hydroxylated m-HfO2(-111) with 2.3 terminal and 2.3 bridging OH groups per nm², reaction O-Ti(OiPr)3* + H2O → O-Ti(OH)(OiPr)2* + iPrOH (co-reactant's ligand exchange; following O-H* + Ti(OiPr)4 → O-Ti(OiPr)3* + iPrOH; the grafted Ti is bonded to two O of the surface), in-plane supercell area 1.31 nm² / r²SCAN+rVV10 / H-O distance at the transition state (a bond that the reaction forms) 1.17 Å / Ti-O distance at the transition state (a bond that the reaction forms) 2.45 Å / O-H distance at the transition state (a bond that the reaction breaks) 1.22 Å / Hf-O distance at the transition state (a bond that the reaction breaks) 2.26 Å / Ti-O distance at the transition state (a bond that the reaction breaks) 2.29 Å / lower bound on the transition state's imaginary frequency 382 cm-1